VOs [Pm-3m], (110) surface | r2SCAN | surface energy: 2.88 J/m2
Ho₂Pt₅Si₂ [P4/mmm, no. 123] | r2SCAN | volume: 16.9 Å³/atom
dehydroxylated pyrophyllite (Al₂Si₄O₁₁) | r2SCAN+rVV10 | density: 2.62 g/cm³ | energy above competing phases: 56 meV/atom | cohesive energy: 6.52 eV/atom
Sr₃GaGe₃ [Imm2, no. 44] | r2SCAN, for the best-conducting or the mean polarisation (remark: above a zero of ε1 at 1.17 eV that is too damped to count) | energy of the lowest plasmon for the best-conducting or the mean polarisation: 12.51 eV
Nb₂As₄O₁₁ [P1̄, no. 2] | r2SCAN with the gap of HSE06, with independent particles | film's extinction coefficient k at 532 nm: 0.00 | film's refractive index n at 532 nm: 2.16
Te₂SeO₇ [Pmn2₁, no. 31] | HSEsol | volume: 15.4 Å³/atom
HoPt₄ (105) [Imma, no. 74] | r2SCAN | surface energy: 1.74 J/m2
KNa₈In₄ [I4/mmm, no. 139] | r2SCAN | shear modulus: 9 GPa | Young's modulus: 22 GPa